Q: What does PBEsol on r2SCAN+rVV10 geometries give for a shorted capacitor of wurtzite AlN (0001) between Cu(001) electrodes (8 cation planes thick, fcc Cu strained to fit the film, abrupt single-domain model) (remark: the same calculation in HSE06 missed its lab check; the electrode is strained by up to 6.4%)?
A: The electron barrier height for polarization directed away from the interface is 2.97 eV, the EC − EF at the interface that the polarisation points towards is 2.16 eV, the depth of the valence-band maximum below the electrode Fermi level (P away from the interface) is 1.22 eV and the p-type Schottky barrier with polarisation pointing towards the interface is 2.04 eV.

Task: estimate the r²SCAN result for N on O's site next to Sn on Si's site in alpha-quartz SiO2 in P3221 (charge -1) (remark: such values missed their lab check).
Answer: Si 2p binding energy shift relative to defect-free bulk in the initial-state approximation (single atom 2.2 Å from the defect centre) -1.94 eV, initial-state contribution to the O 1s XPS binding-energy shift from the pristine crystal, averaged over 2 atoms 2.5 Å from the defect centre -1.39 eV, O 1s binding energy shift relative to defect-free bulk in the initial-state approximation (single atom 2.6 Å from the defect centre) -1.42 eV, O 1s binding energy shift relative to defect-free bulk in the initial-state approximation (single atom 3.0 Å from the defect centre) -1.04 eV, O 1s binding energy shift relative to defect-free bulk in the initial-state approximation (single atom 3.1 Å from the defect centre) -0.76 eV and O 1s binding energy shift relative to defect-free bulk in the initial-state approximation (single atom 3.3 Å from the defect centre) -1.21 eV

Q: What does harmonic transition-state theory on r2SCAN+rVV10//rev-vdW-DF2 give for the reaction CO* → C* + O* on Ru(10-15) precovered with 8.9 CO per nm² (1.35 nm² cell) (remark: the same calculation in rev-vdW-DF2 missed its lab check on clean surfaces' barriers; the layer rearranges into a higher form than its reference, and a lower one may exist; the search may have missed a lower arrangement of the layer; any barrier to entering the layer is left out)?
A: The log10(sr) at 300 °C, with sr the reactive sticking coefficient without blocking by the layer is 0.0.

Q: What does DD-RSH-CAM give for Ruᵢ in hexagonal lanthana in No. 164 (remark: a lower state may be missing; less sure for a partly filled d or f shell; r2SCAN misplaces the host's 4f levels; the host's gap may be too wide; this method missed its lab check)?
A: The (+3/+4) charge transition level above the VBM is 1.87 eV, the (+3/+4) charge transition level below the CBM is 4.42 eV, the (+2/+3) charge transition level above the VBM is 2.33 eV, the (+2/+3) charge transition level below the CBM is 3.95 eV, the (+1/+2) charge transition level above the VBM is 4.03 eV and the (+1/+2) charge transition level below the CBM is 2.26 eV.

Q: What does r2SCAN+rVV10 give for the etch step (*Si)Ge(OH)3 + HCl(g) → *SiH + GeCl(OH)3(g) (HCl breaking the last Ge-Si back bond) on Si(111), with one H on each top Si atom (1.15 nm² cell)?
A: The change in outward dipole moment per cell from the initial surface to the transition state is -0.30 e Å, the Hirshfeld charge on the reacting Si atom at the transition state is 0.05 e, the Hirshfeld charge on the reacting Ge atom at the transition state is 0.53 e, the Hirshfeld charge on the reacting Cl atom at the transition state is -0.21 e, the Hirshfeld charge on the reacting H atom at the transition state is -0.02 e and the change in outward dipole moment per cell after the reaction step and removal of any gaseous product, relative to the surface before the step is 0.07 e Å.

Q: What does ωB97M-V/SMD//B3LYP-D4 with no outer waters give for the half-reaction [SbF(OH)₅]⁻(aq) + 2 H⁺(aq) + 2 e⁻ → [SbF(OH)₃]⁻(aq) + 2 H₂O (remark: this method missed its lab check; the method's mean absolute error on like measurements is 0.49 V)?
A: The standard reduction potential E° versus the standard hydrogen electrode is 0.46 V.

Q: What does LAK on r2SCAN geometries give for an O atom (bonded to 2 In, 1 Ga and 1 Zn; 3.13 Å from the defect) at an O vacancy (charge 0; the missing O was bonded to 2 In and 1 Ga; nearest metals Ga at 1.6 Å, In at 1.8 Å, In at 2.4 Å, Ga at 3.3 Å and Zn at 3.4 Å) in a-InGaZnO₄ (cooling rate 3 K/ps) (remark: such values missed their lab check; a learned potential made the glass)?
A: The C_Q(¹⁷O) is 2.02 MHz.

Task: estimate the r2SCAN+rVV10 result for the reaction AlCl* + F* + SiCl4(g) → AlCl2* + SiFCl3(g) at a top Al atom (originally bonded to 3 O and 3 F) on fluorinated α-Al₂O₃ (0001) surface with an F coverage of 15.3 nm⁻² (1.37 nm² cell) (remark: not checked against measurements; a state may be metastable).
Answer: reaction energy of the ligand's uptake 0.80 eV